Compound	Symmetry	Theory	Remark	Highest magnetic moment on any atom [μB]	Magnetic polarization J [T]	Modulus of the electron spin polarization P(EF) [%]	Energy of the lowest non-ferromagnetic order relative to the ferromagnetic state [meV per magnetic atom]
Ir2HgAl3	P4/nmm	DFT-r2SCAN	the magnetic order is undecided	0.20	0.03	2	0.0